Computed values

Crystal  System  Functional  Remark  Result
amorphous indium-gallium oxide (1:1 In:Ga)  O atom (bonded to 3 In; 3.95 Å from the defect) at an O vacancy holding one H (charge -1; as H on metal; the missing O was bonded to 4 In; nearest metals In at 2.0 Å, In at 2.1 Å, In at 2.3 Å, In at 2.4 Å and In at 3.8 Å)  r2SCAN  such values missed their lab check; a learned potential made the glass; it may ionize in a larger cell; metals trap two of the electrons, and in HSE06 such forms are almost never as stable as charge +1  ¹⁷O NMR quadrupolar coupling parameter C_Q 5.03 MHz; quadrupole asymmetry parameter η 0.73
amorphous In-Ga-Zn oxide (In:Ga:Zn = 1:2:1)  O atom (bonded to 1 In, 1 Ga and 1 Zn; 3.66 Å from the defect) at interstitial H (charge -1; as a hydroxyl; nearest metals Ga at 2.4 Å, Zn at 2.6 Å, In at 3.0 Å, Ga at 3.1 Å and Ga at 3.5 Å)  HSE06 on r²SCAN geometries  such values missed their lab check; a learned potential made the glass; it may ionize in a larger cell; metals trap two of the electrons, and in HSE06 such forms are almost never as stable as charge +1  ¹⁷O NMR quadrupolar coupling parameter C_Q 4.92 MHz
a-In–Ga–Zn–O with cation ratio In:Ga:Zn = 2:1:1  O atom (bonded to 2 Ga and 1 Zn; to 2 Ga and 2 Zn without the defect; 3.10 Å from the defect) at interstitial H (charge -1; as H on metal; nearest metals In at 1.8 Å, Ga at 1.9 Å, Ga at 2.7 Å, Ga at 3.2 Å and In at 3.2 Å)  HSE06 on r²SCAN geometries  such values missed their lab check; a learned potential made the glass; the structure isn't a minimum in HSE06; usually not the lowest form at this charge; includes a lasting rearrangement of the glass  ¹⁷O NMR quadrupolar coupling parameter C_Q 5.07 MHz
amorphous gallium-zinc oxide (2:1 Ga:Zn)  O atom (bonded to 3 Ga and 1 Zn at 1.88 to 2.14 Å), non-defective cell, melt-quench realization 4  r2SCAN  such values missed their lab check; a learned potential made the glass  ¹⁷O NMR quadrupolar coupling parameter C_Q 2.56 MHz; quadrupole asymmetry parameter η 0.64
a-In–Ga–Zn–O with cation ratio In:Ga:Zn = 1:1:2  O atom (bonded to 2 In and 2 Zn; 3.95 Å from the defect) at an O vacancy holding one H (charge -1; as H on metal; the missing O was bonded to 2 In and 2 Zn; nearest metals Zn at 1.7 Å, Zn at 2.0 Å, In at 2.1 Å, In at 2.1 Å and In at 3.1 Å)  r2SCAN  such values missed their lab check; a learned potential made the glass; it may ionize in a larger cell; metals trap two of the electrons, and in HSE06 such forms are almost never as stable as charge +1; the sign means little, as η is near 1  ¹⁷O NMR quadrupolar coupling parameter C_Q 2.52 MHz; quadrupole asymmetry parameter η 0.94
a-In–Ga–Zn–O with cation ratio In:Ga:Zn = 2:1:3  O atom (bonded to 1 In and 2 Zn at 1.91 to 2.02 Å), non-defective cell, melt-quench realization 5  HSE06 on r²SCAN geometries  such values missed their lab check; a learned potential made the glass  ¹⁷O NMR quadrupolar coupling parameter C_Q 5.06 MHz
a-In–Ga–Zn–O with cation ratio In:Ga:Zn = 1:4:1  O atom (bonded to 2 In and 2 Ga; 3.71 Å from the defect) at interstitial H (charge -1; as H on metal; nearest metals In at 1.8 Å, In at 3.0 Å, Ga at 3.1 Å, Ga at 3.2 Å and Ga at 3.2 Å)  LAK on r²SCAN geometries  such values missed their lab check; a learned potential made the glass; usually not the lowest form at this charge; includes a lasting rearrangement of the glass  ¹⁷O NMR quadrupolar coupling parameter C_Q 3.00 MHz
a-In–Ga–Zn–O with cation ratio In:Ga:Zn = 3:2:1  O atom (bonded to 2 In and 1 Zn; 3.96 Å from the defect) at an O vacancy holding one H (charge +1; as H on metal; the missing O was bonded to 1 In, 1 Ga and 2 Zn; nearest metals In at 2.0 Å, Zn at 2.1 Å, Zn at 2.3 Å, Ga at 2.5 Å and In at 3.6 Å)  HSE06 on r²SCAN geometries  such values missed their lab check; a learned potential made the glass; includes a lasting rearrangement of the glass  ¹⁷O NMR quadrupolar coupling parameter C_Q 4.20 MHz
amorphous gallium-zinc oxide (1:5 Ga:Zn)  O atom (bonded to 1 Ga and 2 Zn; 3.24 Å from the defect) at an O vacancy holding one H (charge +1; as H on metal; the missing O was bonded to 1 Ga and 3 Zn; nearest metals Ga at 1.8 Å, Zn at 2.0 Å, Zn at 2.5 Å, Zn at 2.7 Å and Ga at 3.2 Å)  HSE06 on r²SCAN geometries  such values missed their lab check; a learned potential made the glass  ¹⁷O NMR quadrupolar coupling parameter C_Q 6.09 MHz
a-In–Ga–Zn–O with cation ratio In:Ga:Zn = 3:1:1  O atom (bonded to 3 In at 2.08 to 2.17 Å), non-defective cell, melt-quench realization 5  HSE06 on r²SCAN geometries  such values missed their lab check; a learned potential made the glass  ¹⁷O NMR quadrupolar coupling parameter C_Q 5.28 MHz
amorphous gallium-zinc oxide (1:2 Ga:Zn)  O atom (bonded to 1 Ga and 2 Zn; to 1 Ga and 3 Zn without the defect; 2.65 Å from the defect) at an O vacancy (charge 0; the missing O was bonded to 3 Ga; nearest metals Ga at 1.4 Å, Ga at 1.7 Å, Ga at 2.4 Å, Zn at 3.4 Å and Zn at 3.7 Å)  LAK on r²SCAN geometries  such values missed their lab check; a learned potential made the glass; includes a lasting rearrangement of the glass  ¹⁷O NMR quadrupolar coupling parameter C_Q 5.32 MHz
a-In–Ga–Zn–O with cation ratio In:Ga:Zn = 5:1:6  O atom (bonded to 2 In and 1 Zn; 3.96 Å from the defect) at an O vacancy (charge 0; the missing O was bonded to 2 In and 2 Zn; nearest metals In at 1.8 Å, In at 1.9 Å, Zn at 2.0 Å, Zn at 2.6 Å and Ga at 3.7 Å)  LAK on r²SCAN geometries  such values missed their lab check; a learned potential made the glass  ¹⁷O NMR quadrupolar coupling parameter C_Q 4.55 MHz
a-In–Ga–Zn–O with cation ratio In:Ga:Zn = 2:3:1  O atom (bonded to 1 In and 2 Ga; 2.72 Å from the defect) at an O vacancy with one H 2.0 Å away (charge -1; as H on metal; the missing O was bonded to 1 In and 2 Ga; the metals nearest to the vacant site are In at 1.5 Å, Ga at 2.0 Å, Ga at 2.6 Å, Zn at 3.3 Å and Ga at 3.4 Å)  HSE06 on r²SCAN geometries  such values missed their lab check; a learned potential made the glass; it may ionize in a larger cell; metals trap two of the electrons, and in HSE06 such forms are almost never as stable as charge +1  ¹⁷O NMR quadrupolar coupling parameter C_Q 4.84 MHz
amorphous indium-gallium oxide (1:5 In:Ga)  O atom (of a hydroxyl; neighbours Ga at 1.85 Å (which has 4 O), In at 2.12 Å (6 O); H at 1.019 Å; 1.02 Å from the defect) at interstitial H (charge +1; as a hydroxyl; nearest metals Ga at 2.4 Å, Ga at 2.5 Å, In at 2.5 Å, Ga at 2.7 Å and Ga at 3.3 Å)  r2SCAN  such values missed their lab check; a learned potential made the glass  ¹⁷O NMR quadrupolar coupling parameter C_Q 6.32 MHz; quadrupole asymmetry parameter η 0.30
a-InGaZnO4 (low density, 5.24 g/cc)  O atom (bonded to 2 In and 1 Zn; 4.00 Å from the defect) at interstitial H (charge +1; as a hydroxyl; nearest metals Ga at 2.4 Å, Ga at 2.6 Å, In at 2.8 Å, In at 3.1 Å and Zn at 3.3 Å)  r2SCAN  such values missed their lab check; a learned potential made the glass; includes a lasting rearrangement of the glass  ¹⁷O NMR quadrupolar coupling parameter C_Q 5.40 MHz; quadrupole asymmetry parameter η 0.58
amorphous In-Zn oxide (In:Zn = 5:1)  O atom (bonded to 3 In at 2.09 to 2.13 Å) (the lower in coupling of 2 such), defect-free, quenched sample 6  HSE06 on r²SCAN geometries  such values missed their lab check; a learned potential made the glass  ¹⁷O NMR quadrupolar coupling parameter C_Q 3.72 MHz
a-In–Ga–Zn–O with cation ratio In:Ga:Zn = 1:3:6  O atom (bonded to 2 Ga and 1 Zn; 2.57 Å from the defect) at an O vacancy with one H 2.5 Å away (charge -1; as H on metal; the missing O was bonded to 1 Ga and 2 Zn; the metals nearest to the vacant site are Zn at 1.3 Å, Ga at 1.7 Å, Ga at 2.8 Å, Zn at 2.9 Å and Zn at 3.4 Å)  r2SCAN  such values missed their lab check; a learned potential made the glass; metals trap two of the electrons, and in HSE06 such forms are almost never as stable as charge +1  ¹⁷O NMR quadrupolar coupling parameter C_Q 5.23 MHz; quadrupole asymmetry parameter η 0.10
amorphous indium-zinc oxide (1:5 In:Zn)  O atom (bonded to 1 In and 3 Zn; 2.83 Å from the defect) at interstitial H (charge -1; as H on metal; nearest metals Zn at 1.7 Å, Zn at 1.7 Å, Zn at 2.9 Å, Zn at 3.1 Å and Zn at 3.2 Å)  LAK on r²SCAN geometries  such values missed their lab check; a learned potential made the glass; usually not the lowest form at this charge  ¹⁷O NMR quadrupolar coupling parameter C_Q 1.80 MHz
amorphous gallium-zinc oxide (1:1 Ga:Zn)  O atom (bonded to 1 Ga and 2 Zn; 3.13 Å from the defect) at interstitial H (charge -1; as H on metal; nearest metals Zn at 1.6 Å, Ga at 2.1 Å, Ga at 2.4 Å, Zn at 3.0 Å and Zn at 3.1 Å)  r2SCAN  such values missed their lab check; a learned potential made the glass; usually not the lowest form at this charge  ¹⁷O NMR quadrupolar coupling parameter C_Q 4.95 MHz; quadrupole asymmetry parameter η 0.72
a-In–Ga–Zn–O with cation ratio In:Ga:Zn = 4:2:3  O atom (bonded to 4 Zn; 2.75 Å from the defect) at an O vacancy with one H 3.7 Å away (charge -1; as H on metal; the missing O was bonded to 1 In, 1 Ga and 2 Zn; the metals nearest to the vacant site are Zn at 1.6 Å, In at 2.0 Å, In at 2.2 Å, Zn at 2.3 Å and Ga at 3.0 Å)  r2SCAN  such values missed their lab check; a learned potential made the glass; it may ionize in a larger cell; metals trap two of the electrons, and in HSE06 such forms are almost never as stable as charge +1  ¹⁷O NMR quadrupolar coupling parameter C_Q 0.47 MHz; quadrupole asymmetry parameter η 0.27
a-In–Ga–Zn–O with cation ratio In:Ga:Zn = 1:3:2  O atom (bonded to 2 Ga and 1 Zn; 2.55 Å from the defect) (the higher in coupling of 2 such) at interstitial H (charge -1; as H on metal; nearest metals Ga at 1.8 Å, In at 2.1 Å, Ga at 2.5 Å, Zn at 2.6 Å and Ga at 2.6 Å)  LAK on r²SCAN geometries  such values missed their lab check; a learned potential made the glass; usually not the lowest form at this charge  ¹⁷O NMR quadrupolar coupling parameter C_Q 5.41 MHz
a-In–Ga–Zn–O with cation ratio In:Ga:Zn = 1:1:4  O atom (bonded to 1 Ga and 3 Zn; 2.76 Å from the defect) at an O vacancy (charge +2; the missing O was bonded to 1 Ga and 2 Zn; nearest metals Zn at 2.1 Å, Zn at 2.3 Å, Ga at 2.9 Å, Zn at 3.1 Å and Zn at 3.2 Å)  LAK on r²SCAN geometries  such values missed their lab check; a learned potential made the glass  ¹⁷O NMR quadrupolar coupling parameter C_Q 3.64 MHz
amorphous indium-zinc oxide (1:1 In:Zn)  O atom (bonded to 3 In and 1 Zn at 2.08 to 2.19 Å), non-defective cell, melt-quench realization 7  HSE06 on r²SCAN geometries  such values missed their lab check; a learned potential made the glass  ¹⁷O NMR quadrupolar coupling parameter C_Q 3.63 MHz
amorphous In-Zn oxide (In:Zn = 1:2)  O atom (bonded to 4 In; 3.67 Å from the defect) at interstitial H (charge -1; as H on metal; nearest metals Zn at 1.8 Å, In at 2.0 Å, In at 2.1 Å, Zn at 2.9 Å and Zn at 2.9 Å)  HSE06 on r²SCAN geometries  such values missed their lab check; a learned potential made the glass; usually not the lowest form at this charge; includes a lasting rearrangement of the glass; the sign means little, as η is near 1  ¹⁷O NMR quadrupolar coupling parameter C_Q 1.33 MHz
a-In–Ga–Zn–O with cation ratio In:Ga:Zn = 2:1:2  O atom (bonded to 2 In and 1 Ga; to 3 In and 1 Ga without the defect; 2.69 Å from the defect) at an O vacancy holding one H (charge -1; as H on metal; the missing O was bonded to 2 In and 1 Ga; nearest metals Ga at 1.6 Å, In at 1.6 Å, In at 2.8 Å, Ga at 3.2 Å and Zn at 3.5 Å)  HSE06 on r²SCAN geometries  such values missed their lab check; a learned potential made the glass; it may ionize in a larger cell; metals trap two of the electrons, and in HSE06 such forms are almost never as stable as charge +1  ¹⁷O NMR quadrupolar coupling parameter C_Q 4.45 MHz
amorphous indium-gallium oxide (1:2 In:Ga)  O atom (bonded to 1 In and 2 Ga; 2.74 Å from the defect) at interstitial H (charge -1; as H on metal; nearest metals Ga at 1.7 Å, In at 1.9 Å, In at 2.4 Å, Ga at 2.9 Å and Ga at 3.4 Å)  HSE06 on r²SCAN geometries  such values missed their lab check; a learned potential made the glass; usually not the lowest form at this charge  ¹⁷O NMR quadrupolar coupling parameter C_Q 5.62 MHz
amorphous In2O3  O atom (bonded to 3 In at 2.05 to 2.22 Å), defect-free, quenched sample 6  HSE06 on r²SCAN geometries  such values missed their lab check; a learned potential made the glass  ¹⁷O NMR quadrupolar coupling parameter C_Q 4.33 MHz
a-In–Ga–Zn–O with cation ratio In:Ga:Zn = 5:1:3  O atom (bonded to 3 In; 3.43 Å from the defect) at an O vacancy holding two H (charge +2; as one H on metal and a hydroxyl; the missing O was bonded to 2 In, 1 Ga and 1 Zn; nearest metals In at 2.2 Å, Zn at 2.2 Å, In at 2.3 Å, Ga at 2.3 Å and In at 3.4 Å)  LAK on r²SCAN geometries  such values missed their lab check; a learned potential made the glass  ¹⁷O NMR quadrupolar coupling parameter C_Q 3.92 MHz
amorphous indium-zinc oxide (2:1 In:Zn)  O atom (bonded to 3 In at 2.05 to 2.15 Å), non-defective cell, melt-quench realization 6  HSE06 on r²SCAN geometries  such values missed their lab check; a learned potential made the glass  ¹⁷O NMR quadrupolar coupling parameter C_Q 3.41 MHz
amorphous indium-zinc oxide (1:3 In:Zn)  O atom (bonded to 3 In and 1 Zn at 1.95 to 2.32 Å), non-defective cell, melt-quench realization 7  r2SCAN  such values missed their lab check; a learned potential made the glass  ¹⁷O NMR quadrupolar coupling parameter C_Q 2.14 MHz; quadrupole asymmetry parameter η 0.71
am-Ga2O3  O atom (bonded to 3 Ga; 3.56 Å from the defect) at interstitial H (charge +1; as a hydroxyl; nearest metals Ga at 2.4 Å, Ga at 2.4 Å, Ga at 2.6 Å, Ga at 2.7 Å and Ga at 3.4 Å)  HSE06 on r²SCAN geometries  such values missed their lab check; a learned potential made the glass  ¹⁷O NMR quadrupolar coupling parameter C_Q -5.44 MHz
amorphous In-Ga oxide (In:Ga = 2:1)  O atom (bonded to 2 In and 1 Ga; 3.45 Å from the defect) at two interstitial H from a split H2 (charge 0; as one H on metal and a hydroxyl; the metals nearest to either H are In at 1.7 Å, Ga at 2.5 Å, In at 2.7 Å, In at 2.8 Å and In at 3.0 Å)  HSE06 on r²SCAN geometries  such values missed their lab check; a learned potential made the glass  ¹⁷O NMR quadrupolar coupling parameter C_Q 5.11 MHz